| crystal | space group | case | functional | remark | specific surface energy [J/m²] |
|---|---|---|---|---|---|
| AgMnO2 | C2/m | (100) surface, 10.7 Å film | vdW-DF-C09 | not the ground state; doubtful: it includes the strain energy of another functional's geometry | 0.70 |
| Mg2Ag3In | P-3m1 | (10-10) surface, 12.2 Å film | HSE | doubtful: it includes the strain energy of another functional's geometry | 0.91 |